Simulation summary

Compound, Space group, System, Method, Result
Ge3TeSe2, P-3m1, -, r²SCAN+rVV10, bulk modulus B_0 32 GPa
BaSr3Ti4O12, I4mm, interstitial Zn, "the study of a defect (r²SCAN, against HSE06's band edges)", defect formation enthalpy at mid-gap E_F under the growth conditions most favourable to the defect 1.70 eV; interstitial E_f at E_F = E_g/2 (elemental chemical potential) 1.70 eV
Hf4N(100) surface, Pm-3m, -, r2SCAN, F adsorption energy (r2SCAN) -2.719 eV
Hg4Cd6SnSe12, P-42m, -, r²SCAN+rVV10, cell volume per atom 28.7 A^3/atom